| formula | case | theory | remark | gallium-71 quadrupolar coupling C_Q [MHz] | EFG asymmetry parameter η |
|---|---|---|---|---|---|
| a-InGaZnO₄ (low density, 4.75 g/cc) | Ga atom (bonded to 4 O at 1.80 to 1.89 Å) (the higher in coupling of 2 such), non-defective cell, melt-quench realization 8 | r²SCAN | such values missed their lab check; a learned potential made the glass | 20.9 | 0.55 |